Computed values

* gamma-Mg₂SiO₄, -1.2% biaxial strain in the (001) plane: optB88-vdW strain-induced change in total energy 2.508 meV/atom, avg. in-plane stress (+ = tension) -4.473 GPa
* intermetallic TaNbCu₃Al₃ (P4mm), -1.5% biaxial strain in the (001) plane: PET-OMAD-S (machine-learned potential) strain-induced change in total energy 4.626 meV/atom, avg. in-plane stress (+ = tension) -3.417 GPa
* InAl₃P₃As (Pmm2), -0.75% biaxial strain in the (001) plane: SevenNet-l3i5 (machine-learned potential) strain-induced change in total energy 0.811 meV/atom, avg. in-plane stress (+ = tension) -0.761 GPa
* strontium calcium bismuth oxide SrCaBi₄O₈ (Cm), +2.4% biaxial strain in the (100) plane, other dimensions held: PET-OMAD-S+D3(BJ) (machine-learned potential) strain-induced change in total energy 6.587 meV/atom, avg. in-plane stress (+ = tension) 2.530 GPa
* mercury telluride HgTe (P3₂21), +1.2% shear strain between [11-20] and [0001]: r2SCAN+D4 strain-induced change in total energy 0.243 meV/atom, τ_shear 0.206 GPa
* Li₅PS (P4/mmm), -0.8% uniaxial strain along [001]: r2SCAN+D3(BJ)-ATM strain-induced change in total energy 0.178 meV/atom, uniaxial normal stress (compression negative) -0.522 GPa
* In2PbGeTe2 (Cm), +3% biaxial strain in the (001) plane: r2SCAN+rVV10 strain-induced change in total energy 13.45 meV/atom, avg. in-plane stress (+ = tension) 1.940 GPa
* HfSnS4 (P3m1), +4.5% uniaxial strain along [1-100]: rev-vdW-DF2 strain-induced change in total energy 16.80 meV/atom, uniaxial normal stress (compression negative) 5.181 GPa
* SrMg2As2 (P-3m1), +1.5% uniaxial strain along [0001]: GGA-PBEsol strain-induced change in total energy 1.332 meV/atom, uniaxial normal stress (compression negative) 1.181 GPa
* AgCuZnSiSe₄ (I4̄), +0.5% biaxial strain in the (100) plane: PET-MAD-S 1.6 (machine-learned potential) strain-induced change in total energy 0.194 meV/atom, avg. in-plane stress (+ = tension) 0.296 GPa
* magnesium silver chloride MgAgCl₃ (R3̄), +3% biaxial strain in the (0001) plane: r2SCAN+D3(BJ)-ATM (remark: doubtful: the cell's symmetry or starting geometry may have kept it from a lower structure) strain-induced change in total energy 9.319 meV/atom, avg. in-plane stress (+ = tension) 1.307 GPa
* hcp Au (P63/mmc), -0.5% uniaxial strain along [11-20]: r2SCAN+D3(BJ) (remark: doubtful: the k-mesh, or the interpolation on it, may be too coarse) strain-induced change in total energy 0.210 meV/atom, uniaxial normal stress (compression negative) -0.850 GPa
* Se4O9 (R-3), -3% biaxial strain in the (0001) plane: MACE-MPA-0+D3(BJ) (machine-learned potential) strain-induced change in total energy 8.906 meV/atom, avg. in-plane stress (+ = tension) -3.830 GPa
* yttrium scandium indium nitride Y₂ScInN₄ (P4mm), +2% biaxial strain in the (001) plane: GGA-PBEsol strain-induced change in total energy 9.744 meV/atom, avg. in-plane stress (+ = tension) 5.872 GPa
* Mg₂Zn₂STe₃ (Pmm2), +1% uniaxial strain along [100]: PET-MAD-S 1.6 (machine-learned potential) strain-induced change in total energy 0.497 meV/atom, uniaxial normal stress (compression negative) 0.548 GPa
* CdHgZn2S4 (P-42m), +5.4% shear strain between [110] and [001]: Stillinger-Weber (force field) strain-induced change in total energy 5.836 meV/atom, τ_shear 1.657 GPa
* Ge₂STe (Cm), +1% biaxial strain in the (001) plane, other dimensions held: r²SCAN (remark: doubtful: it relaxed to a cell whose proportions differ from the given one's by over 8%) strain-induced change in total energy 1.145 meV/atom, avg. in-plane stress (+ = tension) 0.716 GPa
* moganite (SiO₂), +0.5% biaxial strain in the (010) plane: r²SCAN strain-induced change in total energy 0.176 meV/atom, avg. in-plane stress (+ = tension) 0.434 GPa
* InMoO4F (C2/m), +1.5% uniaxial strain along [001]: r2SCAN+rVV10 (remark: doubtful: it relaxed to a cell whose proportions differ from the given one's by over 8%) strain-induced change in total energy 0.082 meV/atom, uniaxial normal stress (compression negative) 0.136 GPa
* strontium oxide SrO₂ (Immm), -1% uniaxial strain along [100]: GGA-PBEsol strain-induced change in total energy 0.415 meV/atom, uniaxial normal stress (compression negative) -0.814 GPa
* In4Al2AsSb5 (P3m1), -1% biaxial strain in the (0001) plane: r2SCAN+D3(BJ) strain-induced change in total energy 2.157 meV/atom, avg. in-plane stress (+ = tension) -1.113 GPa
* stannite-type Cu₂ZnGeSe₄, -1% biaxial strain in the (001) plane: r²SCAN strain-induced change in total energy 1.135 meV/atom, avg. in-plane stress (+ = tension) -0.844 GPa
* intermetallic RhAg₄ (I4/m), +1.2% uniaxial strain along [001]: PET-OMat-S (machine-learned potential) strain-induced change in total energy 0.444 meV/atom, uniaxial normal stress (compression negative) 0.724 GPa
* calcium cadmium zinc telluride CaCd₂Zn₂Te₅ (R3m), -1.5% uniaxial strain along [0001]: r²SCAN strain-induced change in total energy 1.412 meV/atom, uniaxial normal stress (compression negative) -0.877 GPa
* BC8 Si, -0.5% biaxial strain in the (111) plane: HSEsol strain-induced change in total energy 0.654 meV/atom, avg. in-plane stress (+ = tension) -1.081 GPa
* In3AlPAs3 (R3m), -1.5% uniaxial strain along [1-100]: GGA-PBEsol strain-induced change in total energy 1.520 meV/atom, uniaxial normal stress (compression negative) -1.237 GPa
* cadmium platinum tin oxide CdPtSn₂O₆ (Cmmm), -0.75% uniaxial strain along [001]: HSE strain-induced change in total energy 0.590 meV/atom, uniaxial normal stress (compression negative) -1.993 GPa
* alpha-V2O5 (Pmmn), -1.5% biaxial strain in the (100) plane: r²SCAN strain-induced change in total energy 2.151 meV/atom, avg. in-plane stress (+ = tension) -1.875 GPa
* intermetallic TaW₅ (Cmmm), -3.6% uniaxial strain along [001]: EAM (force field) strain-induced change in total energy 24.48 meV/atom, uniaxial normal stress (compression negative) -13.23 GPa
* CdLa3O (Pm-3m), +2% uniaxial strain along [110]: r2SCAN+D3(BJ) strain-induced change in total energy 3.037 meV/atom, uniaxial normal stress (compression negative) 1.861 GPa
* rhombohedral CdSnO₃, +2.4% biaxial strain in the (10-10) plane: GGA-PBEsol strain-induced change in total energy 9.003 meV/atom, avg. in-plane stress (+ = tension) 4.511 GPa
* Al₃NAs₂ (I4̄m2), -0.75% uniaxial strain along [110]: r²SCAN strain-induced change in total energy 0.398 meV/atom, uniaxial normal stress (compression negative) -0.946 GPa